Simulation summary

Calculations on the scandium-tungsten pair (Sc_Hf–W_Hf) in monoclinic HfO₂ (charge -1, spin 1, about C1 symmetry, nucleus: Hf with 7 O at 2.04 to 2.25 Å, 3.42 Å from the atom with the most spin) with r²SCAN on HSE06 geometries (remark: hardly checked against measurements for such a metal; the isotropic part lacks core polarization) yield a ¹⁷⁷Hf Fermi contact hyperfine interaction of 7.90 MHz and a ¹⁷⁷Hf anisotropic hyperfine parameter b (A∥ = a + 2b) of 0.22 MHz.